| crystal | symmetry | system | theory | remark | result |
|---|---|---|---|---|---|
| trigonal RuSF | P3m1 | - | r2SCAN+rVV10+SOC | - | magnetic moment 0.28 μB/atom |
| AgCuHgSiSe4 | I-4 | - | PBEsol | - | C44 26.67 GPa; Poisson's ratio from the Hill-averaged bulk and shear moduli 0.362; longitudinal sound velocity vl (polycrystalline) 3.758 km s⁻¹; isotropic aggregate VS 1.748 km s⁻¹; Debye temperature (elastic) 204.6 K |
| WAs2 | C2/m | - | WC | - | DOS within ~0.2 eV of EF 0.393 states/eV per atom |
| monoclinic In4AsN2P | Cm | - | N12 | - | formation energy per atom 0.19 eV/atom |
| orthorhombic InAlPSb | Pmm2 | at 0.5 GPa | PBEsol | without LO-TO splitting | maximum zone-center phonon frequency (no LO-TO splitting) 372 cm^-1 |
| cubic Sr6GeO8 | Fm-3m | - | PET-OMat-S+D3(BJ) (machine-learned potential) | - | lowest optical-branch frequency at the BZ center (negative for an imaginary mode) 71.49 cm^-1; average lattice thermal conductivity at room temperature 4.461 W/m·K; average lattice thermal conductivity of the isotopically pure crystal at room temperature 4.471 W/m·K |
| RbCsI2O6 | Pm | - | r2SCAN | - | lowest optical-branch frequency at the BZ center (negative for an imaginary mode) 43.28 cm^-1; relative permittivity εr (electronic contribution, averaged over directions) 3.240; directionally averaged long-wavelength refractive index 1.800 |
| HfTa2V3N6 | P-6m2 | - | HSE06 | - | calculated energy band gap 0.00 eV |
| rhombohedral BaNi3 | R-3m | +2% uniaxial strain along [0001] | PBEsol | without LO-TO splitting | maximum zone-center phonon frequency (no LO-TO splitting) 275 cm^-1 |
| cubic MgPdAgIn | F-43m | - | MACE-MPA-0 (machine-learned potential) | - | lowest optical-branch frequency at the BZ center (negative for an imaginary mode) 84.50 cm^-1 |
| tetragonal Ba2IrZnN | P4/mmm | - | r2SCAN+SOC | - | average volume per atom 25.4 Å³ per atom |
| orthorhombic RuPdSi2 | Pmc21 | - | PBEsol+DMFT | - | maximum PM-phase persistent d-shell moment 0.037 μB; largest instantaneous d-electron local moment 1.399 μB; quasiparticle mass enhancement 1/Z 1.047 |
| orthorhombic SnGeC | F222 | - | SCAN | - | calculated energy band gap 0.00 eV |
| hexagonal Ti4C2SbP | P-6m2 | - | SCAN | - | average volume per atom 13.7 Å³ per atom |
| KLu2FeS6 | R-3 | - | HSE06 | - | DOS within ~0.2 eV of EF 0.183 states/eV per atom; spin polarisation of the electronic states near the Fermi level 95.29 %; max. atomic spin moment ms 3.871 μB |
| CaScPt2 | Amm2 | - | r2SCAN | - | DOS within ~0.4 eV of EF 0.481 states/eV per atom; highest Γ-point phonon frequency of the simulation cell 236.2 cm^-1 |